Simulation summary

DD-r²SCAN gives Co on Si's site in 3C-SiC in F-43m (net spin 4 μB at charge -1 and 3 μB at charge -2) (remark: the spin is unsure; such barriers missed their lab check, and real ones can be far lower) a classical barrier for electron capture at charge state -1 (configuration-coordinate diagram) of 0.06 eV and an electron capture barrier from Marcus theory (initial charge state -1) of 0.05 eV.
r²SCAN gives an O–Al defect pair (O_N–Al_Si) in beta-silicon nitride in P6_3/m (nitrogen site having 3 silicon neighbours, mean distance 1.73 Å, excess of spin-up over spin-down worth 0 μB at charge 0 and 1 μB at charge -1) (remark: one charge is never the lowest (negative U); one vibration describes it poorly; such barriers missed their lab check, and real ones can be far lower) a height of the crossing point above the initial-state minimum in the configuration coordinate diagram, hole capture at q = -1 of 0.57 eV.
HISS predicts that a H–vacancy defect pair (H_i–Va_Si) in α-quartz silica in P3_221 (spin magnetic moments of 1 and 0 μB in charge states -2 and -3, respectively, metastable in charge state -3) (remark: one charge is never the lowest (negative U); an unsure charge correction; the carrier changes its orbital on the way; one vibration describes it poorly; such barriers missed their lab check, and real ones can be far lower) has a classical barrier for electron capture at charge state -2 (configuration-coordinate diagram) of 0.00 eV and an electron capture barrier from Marcus theory (initial charge state -2) of 0.02 eV.
r²SCAN predicts that a substitutional Pt impurity at the Ti site (Pt_Ti) in rutile titanium dioxide (overall spin moment 1 μB when the defect charge is -1, 0 μB when it is -2) (remark: the spin is unsure; depends on the cell's size; such barriers missed their lab check, and real ones can be far lower) has a classical barrier for electron capture at charge state -1 (configuration-coordinate diagram) of 0.04 eV and an electron capture barrier from Marcus theory (initial charge state -1) of 0.04 eV.
r²SCAN gives a Ni–In defect pair (Ni_i–In_Si) in diamond cubic silicon in Fd-3m (spin magnetic moments of 1 and 0 μB in charge states 0 and -1, respectively, metastable in charge state -1) (remark: from an extrapolated curve; such barriers missed their lab check, and real ones can be far lower) a height of the crossing point above the initial-state minimum in the configuration coordinate diagram, hole capture at q = -1 of 0.81 eV.
DD-r²SCAN predicts that a substitutional S impurity at the O site (S_O) in beta-gallium(III) oxide (oxygen site having 3 gallium neighbours, mean distance 1.91 Å, excess of spin-up over spin-down worth 1 μB at charge +3 and 0 μB at charge +2) (remark: one charge is never the lowest (negative U); such barriers missed their lab check, and real ones can be far lower) has a classical barrier for electron capture at charge state +3 (configuration-coordinate diagram) of 1.83 eV and an electron capture barrier from Marcus theory (initial charge state +3) of 1.96 eV.
HSE06 gives a H–Ta defect pair (H_i–Ta_Hf) in monoclinic hafnia in P2_1/c (spin magnetic moments of 1 and 2 μB in charge states -1 and -2, respectively, metastable in charge state -1) (remark: the pair isn't bound at some charges; such barriers missed their lab check, and real ones can be far lower) a classical barrier for electron capture at charge state -1 (configuration-coordinate diagram) of 0.05 eV and an electron capture barrier from Marcus theory (initial charge state -1) of 0.05 eV.
r²SCAN gives a substitutional W impurity at the Al site (W_Al) in alpha-aluminum oxide in R-3c (overall spin moment 1 μB when the defect charge is -2, 0 μB when it is -3) (remark: one charge is never the lowest (negative U); one vibration describes it poorly; a lower state was found; such barriers missed their lab check, and real ones can be far lower) a classical barrier for electron capture at charge state -2 (configuration-coordinate diagram) of 0.36 eV and an electron capture barrier from Marcus theory (initial charge state -2) of 0.22 eV.
DD-r²SCAN predicts that a vacancy–N defect pair (Va_Zn–N_O) in IGZO in P2/m (cation-ordered structure, O site coordinated by 2 Ga + 2 Zn, average distance 1.99 Å, total magnetic moment 1 μB for q = +2 and 2 μB for q = +1, metastable configuration for q = +2) (remark: the same atoms are lower as another defect; the carrier changes its orbital on the way; from an extrapolated curve; such barriers missed their lab check, and real ones can be far lower) has a classical barrier for electron capture at charge state +2 (configuration-coordinate diagram) of 0.04 eV and a height of the crossing point above the initial-state minimum in the configuration coordinate diagram, hole capture at q = +1 of 0.00 eV.
HISS predicts that a substitutional Ta impurity at the Al site (Ta_Al) in wurtzite aluminum nitride (overall spin moment 1 μB when the defect charge is +1, 2 μB when it is 0) (remark: the carrier changes its orbital on the way; such barriers missed their lab check, and real ones can be far lower) has a classical barrier for electron capture at charge state +1 (configuration-coordinate diagram) of 0.60 eV and an electron capture barrier from Marcus theory (initial charge state +1) of 0.48 eV.
HISS predicts that a vacancy–S defect pair (Va_Ga–S_N) in wurtzite gallium nitride in P6_3mc (spin magnetic moments of 3 and 2 μB in charge states +1 and 0, respectively, metastable in charge state 0) (remark: the spin is unsure; from an extrapolated curve; such barriers missed their lab check, and real ones can be far lower) has a classical barrier for electron capture at charge state +1 (configuration-coordinate diagram) of 1.00 eV.
r²SCAN predicts that a substitutional As impurity at the Zr site (As_Zr) in baddeleyite (zirconium dioxide) (overall spin moment 1 μB when the defect charge is 0, 0 μB when it is -1) (remark: one charge is never the lowest (negative U); such barriers missed their lab check, and real ones can be far lower) has a classical barrier for electron capture at charge state 0 (configuration-coordinate diagram) of 0.75 eV and an electron capture barrier from Marcus theory (initial charge state 0) of 1.05 eV.
HSE06 predicts that C on O's site in HfZrO4 in Pc (on the O site with 2 Hf + 2 Zr neighbours at a mean 2.19 Å, net spin 1 μB at charge -1 and 0 μB at charge -2) (remark: one charge is never the lowest (negative U); the host also self-traps holes; from an extrapolated curve; such barriers missed their lab check, and real ones can be far lower) has a height of the crossing point above the initial-state minimum in the configuration coordinate diagram, hole capture at q = -2 of 1.00 eV.
r²SCAN predicts that a substitutional Au impurity at the Ga site (Au_Ga) in zinc-blende gallium arsenide in F-43m (overall spin moment 2 μB when the defect charge is 0, 1 μB when it is -1) (remark: the spin is unsure; from an extrapolated curve; such barriers missed their lab check, and real ones can be far lower) has a classical barrier for electron capture at charge state 0 (configuration-coordinate diagram) of 0.86 eV and a height of the crossing point above the initial-state minimum in the configuration coordinate diagram, hole capture at q = -1 of 0.18 eV.
HISS predicts that Tc on Zn's site in wurtzite ZnO (net spin 3 μB at charge +2 and 4 μB at charge +1, in a metastable form at charge +2) (remark: the carrier changes its orbital on the way; such barriers missed their lab check, and real ones can be far lower) has a classical barrier for electron capture at charge state +2 (configuration-coordinate diagram) of 0.00 eV, an electron capture barrier from Marcus theory (initial charge state +2) of 0.00 eV and a nonradiative hole capture barrier in the Marcus approximation, charge state +1 before capture of 0.13 eV.
HISS gives N on O's site in bixbyite In2O3 in Ia-3 (net spin 1 μB at charge 0 and 0 μB at charge -1) (remark: such barriers missed their lab check, and real ones can be far lower) a classical barrier for electron capture at charge state 0 (configuration-coordinate diagram) of 0.02 eV and an electron capture barrier from Marcus theory (initial charge state 0) of 0.01 eV.